Calculated properties

compound, system, theory, remark, initial-state As 3d binding-energy shift from the perfect crystal (one atom 2.8 Å from the defect's centre) [eV], initial-state As 3d binding-energy shift from the perfect crystal (mean over 2 atoms 2.9 Å from the defect's centre) [eV], initial-state As 3d binding-energy shift from the perfect crystal (mean over 2 atoms 5.1 Å from the defect's centre) [eV]
cubic AlAs, "As-site vacancy paired with an Al-site vacancy, charge state 0", r2SCAN, such values missed their lab check; one k-point can split like atoms by about 0.3 eV, -0.92, -0.92, 0.44